Within optB88-vdW//PBE0-D3(BJ), the gas-phase reaction SiCl3OH → SiCl2O + HCl (remark: not checked against measurements) is found to have a reaction enthalpy at 298 K of 253.6 kJ/mol. Within r2SCAN-D4//PBE0-D3(BJ), the gas-phase reaction Hf(iPr)Cl3 → HfHCl3 + propene (remark: not checked against measurements) is found to have a reaction enthalpy at 298 K of 129.7 kJ/mol. Within PW6B95-D3(BJ)//ωB97X-D3(BJ), the gas-phase reaction CH3C(O)OH + Si(O)(OSiH3)2 → Si(OH)(OSiH3)2(OC(O)(CH3)) (second reactant: a molecular model of a silanone, which is an Si=O; surface modeled: silica) (remark: not checked against measurements) is found to have a reaction enthalpy at 298 K of -296.6 kJ/mol. the gas-phase reaction Al(CH3CH(CH2)CH3)2(MeCp) → Al(CH3CH(CH2)CH3)(MeCp) + CH3CH(CH2)CH3 was studied in optB88-vdW//PBE0-D3(BJ) (remark: not checked against measurements), where its reaction enthalpy at 298 K equals 288.9 kJ/mol. Within PW6B95-D3(BJ)//ωB97X-D3(BJ), the gas-phase reaction MoO2Br2 + SiH3NHSiH3 → MoO(N(SiH3)2)(OH)Br2 (second reactant: a molecular model of an imide bridge; surface modeled: silicon nitride) (remark: not checked against measurements) is found to have a reaction enthalpy at 298 K of 3.7 kJ/mol. the gas-phase insertion reaction of GeH2 with SiH4 giving GeH3SiH3 was studied in ωB97M-V//ωB97X-D3(BJ), where its reaction enthalpy at 298 K equals -165.7 kJ/mol, its Gibbs energy of reaction at 100 °C and 1 bar equals -115.6 kJ/mol, its Gibbs energy of reaction at 200 °C and 1 bar equals -102.3 kJ/mol, its Gibbs energy of reaction at 300 °C and 1 bar equals -89.2 kJ/mol and its Gibbs energy of reaction at 400 °C and 1 bar equals -76.2 kJ/mol. Within RPBE//PBE0-D3(BJ), the gas-phase reaction cyclo[C(CH(CH3)2)CH2CH2C(CH3)CHCH] → cyclo[C(CH(CH3)2)CHCH2C(CH3)CHCH] + H (remark: not checked against measurements) is found to have a reaction enthalpy at 298 K of 280.7 kJ/mol. the gas-phase reaction VH4 + H2O → VH3(OH) + H2 was studied in ωB97M(2)//PBE0-D3(BJ) (remark: not checked against measurements), where its reaction enthalpy at 298 K equals -188.0 kJ/mol.